Computed values

With PBEsol, we obtain for the barium yttrium sulfide Ba2YS3 (P-3m1) a bulk modulus of 62 GPa.
With LDA, we obtain for a neutral Hf vacancy (V_Hf) in Sc-Hf-Pd compound ScHfPd6 (P63/mmc) (32-atom supercell) a density of states within about 0.4 eV of the Fermi level of 0.666 states/eV per atom.
With PET-MAD-S 1.6 (machine-learned potential), we obtain for the (001) surface of Ag2TlAsS4 (I222) (12.1 Å film) a surface energy of 0.2 J/m2.
With PET-OMAD-S+D3(BJ) (machine-learned potential), we obtain for ZrSnS4 (C2/m) a volume of 21 Å³/atom.
Calculations on the (11-20) facet of praseodymium thallium telluride PrTlTe2 (R-3m) (thickness t = 4.5 Å) with PBEsol yield a surface energy of 0.4 J/m2.
Calculations on the Ni-In compound Ni3In4 (C2/m) with PBEsol yield a density of states within about 0.2 eV of the Fermi level of 0.549 states/eV per atom, a shear modulus (Hill average) of 35.03 GPa, a Young's modulus (Hill average) of 93.49 GPa, a Poisson's ratio (Hill average) of 0.334, a longitudinal speed of sound in a polycrystal of 4.049 km/s and a transverse speed of sound in a polycrystal of 2.019 km/s.
With r2SCAN, we obtain for P substituting for As (site 2 of 3) in Sr2MgCu3As4 (P-4m2) (1 in 16) a lattice constant a of 4.339 Å, a lattice constant c of 10.39 Å, a mean distance from the doped site to its 4 nearest neighbours of 2.392 Å and a change in volume per atom of -0.534 %.
Calculations on neutral interstitial O (O_i) in Ti-Co compound Ti5Co3 (P63/mcm) (32-atom supercell, Ti-rich conditions) with r2SCAN yield a defect formation energy of -6.0 eV.
With HISS, we obtain for the (001) facet of Cd2CuP2O8 (P-1) (thickness t = 13.0 Å) a theoretical band gap of 5.0 eV.
With LDA, we obtain for Cd on the Pb site (Cd_Pb) in PbO2 (lead dioxide) (Pnma) (with 6.25% cadmium) a density of states within about 0.4 eV of the Fermi level of 0.687 states/eV per atom.
With HSEsol, we obtain for RbNiBr3 (rubidium nickel tribromide) (P63/mmc) (remark: not the ground state) a theoretical band gap of 3.2 eV.
With r2SCAN, we obtain for Ag on the Pt site (Ag_Pt) (site 2 of 3) in Sr-Pt compound SrPt3 (C2/m) (1-in-27 replacement) a substitution energy of 0.1 eV.